Computed values

stannite CuZn2GaS4 by hybrid DFT (HSE06) => computed minimum direct energy gap 2.64 eV, computed SOC-corrected band gap 2.63 eV
cubic Hg3CdTe4 (mercury cadmium telluride) (P-43m) by hybrid DFT (HSE06) (remark: without spin-orbit coupling) => computed band gap E_g 0.33 eV
(211) Heusler Co2TiSi surface by DFT (r2SCAN) => E_vac − E_F 3.88 eV
cubic Fe7Al intermetallic (Im-3m) by r²SCAN+DMFT at 600 K with a fixed double counting => spectral weight on magnetic ions normalised to the total at the poorer edge of the DMFT energy gap, assigned 0 if there is no gap or a broad band sets it 0.00 %, site-averaged persistent magnetic moment μ_Fe in DMFT 1.49 μB